DFT results

We ran PET-MAD (a learned potential) on an elementary sodium diffusion step from O to O past Sb occupying the Si(IV) position in noncrystalline SiO2 (structural model D, site 17, Si-O-Si bridges of 116° and 177°) and found that its E_f (relative to the atom in c-Si) is -5.30 eV and its reaction energy of the hop is 0.124 eV.
When the B hop along an interfacial Si(III)-O-Si(III) unit in Si(110)/SiO2 (structure E, site 21, θ(Si-O-Si) = 139°) is calculated with PET-MAD (a learned potential), the E_f (relative to the atom in c-Si) is 2.50 eV and the reaction energy of the hop is 0.124 eV.
We ran PET-MAD (a learned potential) on an elementary silicon diffusion step along the O–Si⁴⁺–O linkage in model A of the Si(001)–SiO2 boundary with -5.0% applied strain (around site 4, Si–O–Si = 126° and 162°) and found that its E_f (relative to the atom in c-Si) is 3.38 eV and its reaction energy of the hop is 1.43 eV.
When the O–Si⁴⁺–O migration pathway for P around site 129 of amorphous SiO2 sample A (Si–O–Si angles of 156° and 124°) is calculated with PET-MAD (a learned potential), the E_f (relative to the atom in c-Si) is 4.25 eV and the reaction energy of the hop is -0.270 eV.
When Sb hopping along Si⁰-Si²⁺-O at a Si(110)/SiO2 interface, model C (entry 46: Si-Si 2.36 Å, Si-O-Si 141°) is calculated with HSE06, the E_f (relative to the atom in c-Si) is 3.91 eV, the reaction energy of the hop is -1.05 eV and the energy barrier for the hop is 0.617 eV.
We ran PET-MAD (a learned potential) on Ge migration along Si⁰–C–O (C on the Si²⁺ site) at the Si(001)/SiO2 interface under +4.0% strain (model B, entry 12, Si–Si = 2.34 Å, ∠Si–O–Si = 138°) and found that its E_f (relative to the atom in c-Si) is 2.86 eV and its reaction energy of the hop is -2.88 eV.
When the migration of arsenic from the NH-substituted O site past Si⁴⁺ to O at the interface of Si(111) with SiO2 (model D, Si–O–Si angles of 138° and 131° around site 18) is calculated with PET-MAD (a learned potential), the E_f (relative to the atom in c-Si) is 3.88 eV and the reaction energy of the hop is 1.36 eV.
We ran PET-MAD (a learned potential) on Pb hopping along Si⁰-Ge(for Si³⁺)-O at a Si(001)/SiO2 interface, model A (entry 5: Si-Si 2.33 Å, Si-O-Si 131°) at +7.5% strain and found that its E_f (relative to the atom in c-Si) is 0.195 eV and its reaction energy of the hop is 1.36 eV.
We ran HSE06 on the a-SiO2 model C O diffusion step at site 60 (path O-Si⁴⁺-O, Si-O-Si 131°/129°) and found that its E_f (relative to the atom in c-Si) is 4.34 eV, its reaction energy of the hop is 0.155 eV and its energy barrier for the hop is 2.65 eV.
We ran PET-MAD (a learned potential) on the lead jump along C-O-Si(IV), with C replacing Si(III), across the 131° Si-O-Si linkage no. 4 in model A of the Si(001)–SiO2 interface and found that its E_f (relative to the atom in c-Si) is 1.52 eV and its reaction energy of the hop is 2.59 eV.
When the Ge hop via Si2+–O–Si4+ (Si(111)/SiO2 interface, model A, crossing 5, θ(Si–O–Si) = 130°, ε = -5.0%) is calculated with PET-MAD (a learned potential), the E_f (relative to the atom in c-Si) is 3.50 eV and the reaction energy of the hop is 0.659 eV.
When the O–Si⁴⁺–O migration pathway for C around site 5 of amorphous SiO2 sample A (Si–O–Si angles of 119° and 156°) is calculated with HSE06 (VASP, on a learned potential's structure), the E_f (relative to the atom in c-Si) is 4.42 eV and the reaction energy of the hop is 0.403 eV.
When the silicon jump along the SiH2-Si⁴⁺-NH linkage in model A of the interface between (001) silicon and SiO2 (SiH2 and NH each in place of oxygen, around site 19, Si-O-Si bond angles of 144° and 155°) is calculated with r2SCAN (CP2K, on a learned potential's structure, mesh: 2), the E_f (relative to the atom in c-Si) is 3.76 eV and the reaction energy of the hop is -0.535 eV.
When As hopping along Si⁰-Si²⁺-O at a rough Si(001)/SiO2 interface (entry 4: Si-Si 2.37 Å, Si-O-Si 128°) at -1.2% strain is calculated with PET-MAD (a learned potential), the E_f (relative to the atom in c-Si) is 3.35 eV and the reaction energy of the hop is -0.0436 eV.
When Te jump in a-SiO2 (model C, path O–Si⁴⁺–O, site 38, θ(Si–O–Si) = 127°, 138°) is calculated with HSE06, the E_f (relative to the atom in c-Si) is 1.55 eV, the reaction energy of the hop is -1.82 eV and the energy barrier for the hop is 0.533 eV.
When lithium diffusion via the O–Si⁴⁺–O path around site 32 (∠Si–O–Si = 157° and 152°) in model B of the -1.5%-strained Si(001)/SiO2 interface is calculated with PET-MAD (a learned potential), the E_f (relative to the atom in c-Si) is -1.18 eV and the reaction energy of the hop is -0.145 eV.